Computed values

We ran DFT (PBE) on Pt4ZrLu in C2/m, No. 12 and found that its volume is 18.3 Å³/atom.

When neutral interstitial arsenic in Ga6InAs2Sb5 in R3m, No. 160 (periodic cell with 42 atoms) is calculated with DFT (r2SCAN), the density of states within about 0.4 eV of the Fermi level is 0.101 states/eV per atom.

When a neutral tantalum vacancy in Al6TaTi in Cmmm, No. 65 (supercell size: 32 atoms, reference: pure elements) is calculated with MACE-MPA-0 (machine-learned potential), the defect formation energy is 2.22 eV.

When Nb substituting for Zr (4-fold site) in Zr3Ge3N8 in R-3m (16.7% Nb) is calculated with DFT (PBEsol), the lattice constant a is 6.066 Å, the lattice constant c is 15.48 Å, the mean distance from the doped site to its 4 nearest neighbours is 1.975 Å and the change in volume per atom is -0.577 %.

When a (11-20) slab of Ta2AsP in P-6m2, No. 187 (8.3 Å thick) is calculated with revPBE (remark: doubtful: it includes the strain energy of another functional's geometry), the surface energy is 2.20 J/m2.

When tungsten at the niobium position in NbHfCN in P3m1, No. 156 (25% W substitution) is calculated with DFT (PBEsol) (remark: doubtful), the density of states within about 0.4 eV of the Fermi level is 0.263 states/eV per atom.

We ran DFT (PBE) on the (110) surface of MnCoAl2 in P4/mmm (5.9 Å film) (remark: doubtful: it includes the strain energy of another functional's geometry) and found that its surface energy is 2.15 J/m2.

When ZrTe5 in Cmcm, No. 63 is calculated with vdW-DF-cx, the theoretical band gap is 0.00 eV. Experimentally, it has a band gap of 0.01 eV (single crystal, approximate, chemical vapour transport grown, resistivity peak at 145 K).

When Y3Na3Se5S in Cm, No. 8 is calculated with SevenNet-0 (machine-learned potential), the volume is 25.6 Å³/atom.

We ran PBE+D3(BJ) on phosphorus at the selenium position (site 1 of 4) in GaIn3Se4 in P3m1, No. 156 (substituted fraction x = 1/16) and found that its lattice constant a is 3.979 Å, its lattice constant c is 16.35 Å, its mean distance from the doped site to its 3 nearest neighbours is 2.505 Å and its change in volume per atom is -1.239 %.

We ran DFT (PBE) on the (100) surface of Al2BN3 in Cmc21 (13.4 Å film) and found that its mean distance to the nearest neighbour is 1.695 Å, its distance between the film's outermost nuclei is 11.60 Å and its shortest distance between two atoms is 1.589 Å.

When an atomically thin sheet of r-BN in R3m, No. 160 (number of layers: 1) is calculated with rev-vdW-DF2, the cleavage energy is 0.35 J/m2.